DFT results

Formula & Space group & Theory & Result \\
\hline
YBe13 & Fm-3c & r2SCAN & main component Vzz of the EFG tensor at Y 0.00 ×10²¹ V/m² \\
TiAu₂Te₃ & C2/m & r²SCAN+rVV10 & main component Vzz of the EFG tensor at Ti -2.40 ×10²¹ V/m²; asymmetry parameter of the electric field gradient at Ti 0.34; magnitude of the Ti quadrupole coupling constant 14.3 MHz; highest nuclear quadrupole resonance frequency of titanium 3.03 MHz \\
Y₆SbP₃S₂ & C2/m & r2SCAN & main component Vzz of the EFG tensor at Sb 1.87 ×10²¹ V/m²; asymmetry parameter of the electric field gradient at Sb 0.39; magnitude of the Sb quadrupole coupling constant 24.5 MHz; highest nuclear quadrupole resonance frequency of antimony 7.14 MHz; main component Vzz of the EFG tensor at S -0.65 ×10²¹ V/m²; asymmetry parameter of the electric field gradient at S 0.41 \\
BaSrNi4Sn2 & P-6m2 & r2SCAN & main component Vzz of the EFG tensor at Ba -17.5 ×10²¹ V/m²; asymmetry parameter of the electric field gradient at Ba 0.00; magnitude of the Ba quadrupole coupling constant 99.7 MHz; highest nuclear quadrupole resonance frequency of barium 49.8 MHz; main component Vzz of the EFG tensor at Sr -7.82 ×10²¹ V/m²; asymmetry parameter of the electric field gradient at Sr 0.00 \\
Zn₉Ti₂Zr & R3̄m & r2SCAN & main component Vzz of the EFG tensor at Zr -0.42 ×10²¹ V/m²; asymmetry parameter of the electric field gradient at Zr 0.00; magnitude of the Zr quadrupole coupling constant 1.80 MHz; highest nuclear quadrupole resonance frequency of zirconium 0.540 MHz; main component Vzz of the EFG tensor at Ti 0.04 ×10²¹ V/m²; asymmetry parameter of the electric field gradient at Ti 0.00 \\
Sc2Ni2Zn3 & C2/m & r2SCAN & main component Vzz of the EFG tensor at Sc 2.04 ×10²¹ V/m²; asymmetry parameter of the electric field gradient at Sc 0.09; magnitude of the Sc quadrupole coupling constant 10.9 MHz; highest nuclear quadrupole resonance frequency of scandium 2.33 MHz; main component Vzz of the EFG tensor at Ni 4.07 ×10²¹ V/m²; asymmetry parameter of the electric field gradient at Ni 0.14 \\
Ga₃Au₅Sr₂ & P4̄m2 & r2SCAN & main component Vzz of the EFG tensor at Sr 1.48 ×10²¹ V/m²; asymmetry parameter of the electric field gradient at Sr 0.77; magnitude of the Sr quadrupole coupling constant 10.9 MHz; highest nuclear quadrupole resonance frequency of strontium 1.73 MHz \\
Al₄FeCa & Pmma & r2SCAN & main component Vzz of the EFG tensor at Ca 1.88 ×10²¹ V/m²; asymmetry parameter of the electric field gradient at Ca 0.87; magnitude of the Ca quadrupole coupling constant 1.86 MHz; highest nuclear quadrupole resonance frequency of calcium 0.365 MHz; main component Vzz of the EFG tensor at Fe -3.75 ×10²¹ V/m²; asymmetry parameter of the electric field gradient at Fe 0.99 \\
Co₂YBa₂F₁₁ & P3₂ & r²SCAN+U & main component Vzz of the EFG tensor at Y -9.45 ×10²¹ V/m²; asymmetry parameter of the electric field gradient at Y 0.27 \\
MoTlCl₆ & R3̄m & r²SCAN+U+rVV10 & main component Vzz of the EFG tensor at Tl -2.94 ×10²¹ V/m²; asymmetry parameter of the electric field gradient at Tl 0.00; main component Vzz of the EFG tensor at Mo -14.9 ×10²¹ V/m²; asymmetry parameter of the electric field gradient at Mo 0.00; magnitude of the Mo quadrupole coupling constant 7.90 MHz; highest nuclear quadrupole resonance frequency of molybdenum 2.37 MHz \\
PdIrHf₂ & C2/m & r2SCAN & main component Vzz of the EFG tensor at Pd 7.11 ×10²¹ V/m²; asymmetry parameter of the electric field gradient at Pd 0.72; magnitude of the Pd quadrupole coupling constant 113 MHz; highest nuclear quadrupole resonance frequency of palladium 31.4 MHz \\
perovskite ScLaO₃ & - & r2SCAN & main component Vzz of the EFG tensor at La -12.8 ×10²¹ V/m²; asymmetry parameter of the electric field gradient at La 0.01; magnitude of the La quadrupole coupling constant 63.6 MHz; highest nuclear quadrupole resonance frequency of lanthanum 13.6 MHz; main component Vzz of the EFG tensor at Sc -0.69 ×10²¹ V/m²; asymmetry parameter of the electric field gradient at Sc 0.86 \\
AuPt₉Cr₂ & P4/mmm & r2SCAN & main component Vzz of the EFG tensor at Cr 0.62 ×10²¹ V/m²; asymmetry parameter of the electric field gradient at Cr 0.00; magnitude of the Cr quadrupole coupling constant 2.24 MHz; highest nuclear quadrupole resonance frequency of chromium 1.12 MHz \\
Mn₃YCa₂O₉ & Pnma & r²SCAN+U & main component Vzz of the EFG tensor at Y -4.46 ×10²¹ V/m²; asymmetry parameter of the electric field gradient at Y 0.77 \\
Y4TiCo5 & P4/mmm & r2SCAN & main component Vzz of the EFG tensor at Ti 1.95 ×10²¹ V/m²; asymmetry parameter of the electric field gradient at Ti 0.00; magnitude of the Ti quadrupole coupling constant 11.6 MHz; highest nuclear quadrupole resonance frequency of titanium 2.49 MHz \\
Li2PbGeO4 & Pmn21 & r2SCAN & main component Vzz of the EFG tensor at Li 0.185 ×10²¹ V/m²; asymmetry parameter of the electric field gradient at Li 0.16; magnitude of the Li quadrupole coupling constant 0.179 MHz; highest nuclear quadrupole resonance frequency of lithium 0.090 MHz; main component Vzz of the EFG tensor at Pb 18.7 ×10²¹ V/m²; asymmetry parameter of the electric field gradient at Pb 0.86 \\